Simulation summary

crystal & space group & system & functional & result \\
\hline
Ni2As & P4/nmm, tetragonal & constrained to the Cu2As lattice & r2SCAN & mean nearest-neighbour distance 2.396 Å; mean first-shell distance ⟨R⟩ for the Ni site 2.638 Å \\
Mg2HfZrAu4 & P4/mmm & on the lattice of Mg2HfZrRh4 & r2SCAN & mean nearest-neighbour distance 2.743 Å; ⟨d_NN⟩ (Au site, 8-fold coordination) 2.749 Å \\
PtAg3 & Pm-3m, cubic & uniaxial [111] strain of +3%, laterally clamped & r2SCAN & mean nearest-neighbour distance 2.865 Å; min. Pt–1NN distance 2.865 Å; largest Pt–ligand distance in the first coordination shell 2.922 Å \\
GeSi4C & Imm2, orthorhombic & constrained to the SnSi4C lattice & r2SCAN & mean nearest-neighbour distance 2.245 Å; ⟨d_NN⟩ (Ge site, 2-fold coordination) 2.217 Å \\
Sc6Sn2C & P-3m1, trigonal & constrained to the Sc6Sn2O lattice & r2SCAN & mean nearest-neighbour distance 2.419 Å; ⟨d_NN⟩ (C site, 6-fold coordination) 2.208 Å \\
SnCdS2 & Pm, monoclinic & constrained to the SnGeS2 lattice & r2SCAN+rVV10 & mean nearest-neighbour distance 2.541 Å \\
RhAsSe & P213 & +1.5% biaxial strain in the (111) plane, other dimensions held & r2SCAN & mean nearest-neighbour distance 2.460 Å; min. Se–1NN distance 2.441 Å; largest Se–ligand distance in the first coordination shell 2.557 Å \\
VPbO2 & R-3m & +2% uniaxial strain along [11-20], other dimensions held & PBEsol & mean nearest-neighbour distance 2.144 Å; min. Pb–1NN distance 2.504 Å; largest Pb–ligand distance in the first coordination shell 2.504 Å \\
V3MoS5Se3 & P3m1 & on the lattice of W3MoS5Se3 & r2SCAN+D3(BJ) & mean nearest-neighbour distance 2.395 Å; ⟨d_NN⟩ (V site, 6-fold coordination) 2.413 Å \\
InGeGaTe3 & I4mm, tetragonal & ε_biax = +2% in the (100) plane, all other strains zero & r2SCAN & mean nearest-neighbour distance 2.884 Å; min. Ge–1NN distance 2.761 Å; largest Ge–ligand distance in the first coordination shell 3.014 Å \\
HfTiO4 & I41/amd & on the lattice of HfSiO4 & r2SCAN & mean nearest-neighbour distance 1.783 Å; ⟨d_NN⟩ (Ti site, 4-fold coordination) 1.737 Å \\
Al6PAs3Sb2 & P3m1, trigonal & constrained to the Ga6PAs3Sb2 lattice & r2SCAN & mean nearest-neighbour distance 2.470 Å; ⟨d_NN⟩ (Al site, 4-fold coordination) 2.512 Å \\